DFT results

r²SCAN+rVV10 run on AuAl2TiS5 in Pm finished: density = 4.41 g/cm³, energy above competing phases = 44 meV/atom, cohesive energy = 4.67 eV/atom, states at Fermi level = 0.13 per eV per atom
r2SCAN run on beta-beryllium oxide, spin-unpolarized finished: density = 2.92 g/cm³, cohesive energy = 6.28 eV/atom [observed: BeO (P63mc): cohesive energy = 269 kcal/mol (298 K); BeO (rutile, P42/mnm): density = 2.69 g/cm³ (high-temperature form, above about 2050 C)]
r2SCAN run on CoMn3H in P4/mmm, #123 finished: density = 6.74 g/cm³, energy above competing phases = 147 meV/atom, cohesive energy = 3.36 eV/atom, states at Fermi level = 0.34 per eV per atom
r²SCAN+rVV10 run on boron oxide in I2_13, #199 finished: density = 0.54 g/cm³, energy above competing phases = 93 meV/atom, cohesive energy = 6.72 eV/atom [observed: B2O3 (amorphous, vitreous): density = 1.8766 g/cm³ (273 K); B2O3 (phase not stated): cohesive energy = 3145.7 kJ/mol (298.15 K, enthalpy of atomisation at 298 K)]
r2SCAN run on Ga3Sr2Si4 in C2/m, #12 finished: density = 3.91 g/cm³, energy above competing phases = 79 meV/atom, cohesive energy = 3.75 eV/atom, states at Fermi level = 0.30 per eV per atom
r²SCAN+rVV10 run on Bi4As2S3 in P-3m1 finished: density = 7.57 g/cm³, energy above competing phases = 60 meV/atom, cohesive energy = 3.05 eV/atom
r²SCAN+rVV10 run on Cd2BeTe3 in C2 finished: density = 5.71 g/cm³, energy above competing phases = 21 meV/atom, cohesive energy = 2.82 eV/atom
r²SCAN+U+rVV10 run on YCoTiI7 in P-1 finished: density = 4.79 g/cm³, energy above competing phases = 62 meV/atom
r2SCAN run on Zn3Mn2V5 in P4/mmm, #123 finished: density = 6.95 g/cm³, energy above competing phases = 50 meV/atom, cohesive energy = 3.52 eV/atom, states at Fermi level = 0.53 per eV per atom
r²SCAN+U+rVV10 run on Ti2BiO5 in C2/m, #12 finished: density = 6.04 g/cm³, energy above competing phases = 51 meV/atom
r²SCAN+rVV10 run on Ga2Cu3Sb3 in P3, #143 finished: density = 6.61 g/cm³, energy above competing phases = 29 meV/atom, cohesive energy = 3.44 eV/atom, states at Fermi level = 0.21 per eV per atom
r2SCAN run on cobalt metastannate in R3c, #161 finished: density = 6.69 g/cm³, energy above competing phases = 66 meV/atom, cohesive energy = 4.83 eV/atom
r2SCAN run on BaNi2Pd3 in P6/mmm finished: density = 8.95 g/cm³, energy above competing phases = 141 meV/atom, cohesive energy = 4.14 eV/atom, states at Fermi level = 0.88 per eV per atom
r2SCAN run on Cd2BeO3 in Pca21 finished: density = 7.06 g/cm³, energy above competing phases = 40 meV/atom, cohesive energy = 4.20 eV/atom, states at Fermi level = 0.01 per eV per atom
r2SCAN run on Sn3In2Si2 in P1, #1, spin-unpolarized finished: density = 5.28 g/cm³, cohesive energy = 3.35 eV/atom, states at Fermi level = 0.192 per eV per atom
r2SCAN run on Sn3CuFe2Hf3 in P-62m, #189 finished: density = 10.95 g/cm³, energy above competing phases = 62 meV/atom, cohesive energy = 4.89 eV/atom, states at Fermi level = 0.33 per eV per atom
r2SCAN run on ordered Ba0.5Ca0.5Ga2O4 in Imm2, #44 finished: density = 4.96 g/cm³, energy above competing phases = -8 meV/atom, cohesive energy = 5.16 eV/atom
PBEsol run on TiCrGe in P-62m finished: density = 6.80 g/cm³, energy above competing phases = 73 meV/atom, states at Fermi level = 0.86 per eV per atom
r²SCAN+U run on CuOs2O6 in Immm finished: density = 8.96 g/cm³, energy above competing phases = 23 meV/atom
r²SCAN+rVV10 run on SnCoNiCuS4 in P1, #1 finished: density = 4.74 g/cm³, energy above competing phases = 71 meV/atom, cohesive energy = 4.16 eV/atom
r2SCAN run on La5GdO8 in P3m1 finished: density = 6.48 g/cm³, energy above competing phases = 28 meV/atom, cohesive energy = 6.80 eV/atom
r2SCAN run on La2NbO5 in P4mm finished: density = 5.17 g/cm³, energy above competing phases = 215 meV/atom, cohesive energy = 6.82 eV/atom, states at Fermi level = 0.17 per eV per atom
r2SCAN run on VMo2Cr in P4/nmm finished: density = 8.59 g/cm³, energy above competing phases = 90 meV/atom, cohesive energy = 4.86 eV/atom, states at Fermi level = 0.48 per eV per atom
r²SCAN+rVV10 run on VMnSe3F in P3m1, #156 finished: density = 5.26 g/cm³, energy above competing phases = 47 meV/atom, cohesive energy = 4.21 eV/atom, states at Fermi level = 0.37 per eV per atom
r2SCAN run on GaSc3O4 in P4/mmm, #123 finished: density = 4.12 g/cm³, energy above competing phases = 374 meV/atom, cohesive energy = 6.21 eV/atom, states at Fermi level = 0.09 per eV per atom
r2SCAN run on MnMoSb2 in P2_1/m, #11 finished: density = 8.05 g/cm³, energy above competing phases = 88 meV/atom, cohesive energy = 3.52 eV/atom, states at Fermi level = 0.23 per eV per atom
r2SCAN run on Al2Ag3La3 in Pmm2, #25 finished: density = 6.57 g/cm³, cohesive energy = 3.81 eV/atom, states at Fermi level = 0.602 per eV per atom
r2SCAN run on GaScO in P2/c, #13, spin-unpolarized finished: density = 5.10 g/cm³, cohesive energy = 5.52 eV/atom, states at Fermi level = 0.143 per eV per atom
r²SCAN+rVV10 run on Y2ZrN2S2 in Pnma finished: density = 4.84 g/cm³, energy above competing phases = 10 meV/atom, cohesive energy = 6.53 eV/atom
r²SCAN+U run on KVH2P2O6 in Cmc2_1, #36 finished: density = 2.75 g/cm³, energy above competing phases = -11 meV/atom
r²SCAN+rVV10 run on SnBiF5 in Pc, #7 finished: density = 6.56 g/cm³, energy above competing phases = 65 meV/atom, cohesive energy = 4.00 eV/atom
r2SCAN run on ordered Mg0.5Zn0.5Mn in Fm-3m, #225 finished: density = 5.34 g/cm³, energy above competing phases = 78 meV/atom, cohesive energy = 2.41 eV/atom, states at Fermi level = 0.31 per eV per atom